GaAs (gallium arsenide), S_{As}-Ga_{As} associate, charge +1, spin 1, about Cs symmetry, nucleus: Ga with 3 As at 2.43 to 2.47 Å and 1 Ga at 2.52 Å, 2.52 Å from the atom with the most spin, mean of 2 alike by PBEsol on HSE06 geometries (remark: the ground state is unsure; the isotropic part lacks core polarization) -> A_iso(⁶⁹Ga) 123 MHz, ⁶⁹Ga anisotropic hyperfine parameter b (A∥ = a + 2b) 21.9 MHz
monoclinic gallium oxide, Zn_{Ga}-Al_{Ga} associate, charge +1, spin 1, on the Ga site with 4 O at a mean 1.84 Å and the Ga site with 6 O at a mean 2.00 Å, about C1 symmetry, nucleus: Ga with 4 O at 1.81 to 1.91 Å, 4.82 Å from the atom with the most spin by PBEsol on HSE06 geometries (remark: the isotropic part lacks core polarization) -> A_iso(⁶⁹Ga) -26.2 MHz, ⁶⁹Ga anisotropic hyperfine parameter b (A∥ = a + 2b) 0.53 MHz